crystal & symmetry & case & functional & remark & result \\
\hline
BaGe2O3 & Imma & - & SevenNet-l3i5 (machine-learned potential) & - & formation energy -1.86 eV/atom \\
NiGaP & F-43m & - & DFT (LDA) & - & lowest optical phonon at the zone centre (negative if imaginary) 221.4 cm⁻¹ \\
GeLa₄O₄Pb₃ & I4mm & in the La₄SnPb₃O₄ lattice & MACE-MPA-0 (machine-learned potential) & without LO-TO splitting & highest zone-center phonon 451 cm-1 \\
MoSnW & I4/mmm & - & hybrid DFT (HSE06) & - & volume 18.5 Å³/atom \\
GaP₄Sc₃ & Pm & - & DFT (PBEsol) & - & density of states within about 0.2 eV of the Fermi level 0.097 states/eV per atom \\
CaCuGaPd & R3m & - & DFT (PBEsol) & - & bulk modulus 61 GPa \\
AlAsGaSb & Pmc2₁ & biaxially strained by -0.5% in the (100) plane & hybrid DFT (HSE06) & - & calculated band gap 0.89 eV \\
AsCa₂MgN & P4/mmm & - & hybrid DFT (HSE06) & - & volume 19.2 Å³/atom \\
HgSSe₄Zn₄ & R3m & - & DFT (PBEsol) & - & lowest optical phonon at the zone centre (negative if imaginary) 22.01 cm⁻¹ \\
Co₃Ge & I4/mmm & - & N12 & - & calculated band gap 0.00 eV \\
Al₄AsPSb₂ & P3m1 & - & PET-OMat-S (machine-learned potential) & - & bulk modulus 58 GPa \\
Si₃Ti₂V & Amm2 & - & WC & - & density of states within about 0.2 eV of the Fermi level 0.655 states/eV per atom \\